Calculated properties

compound	space group	system	theory	result
LaAgTe2	P21/c	-	r2SCAN+rVV10	specific heat at constant volume at 298 K 0.195 J/(g K)
InAgBaF6	P312	n-type conduction	r2SCAN + spin-orbit coupling	maximum S²σ/τ at room temperature 3.2 ×10¹⁰ W/(m K² s); maximum S²σ/τ at 600 K 8.9 ×10¹⁰ W/(m K² s); maximum S²σ/τ at 900 K 16 ×10¹⁰ W/(m K² s)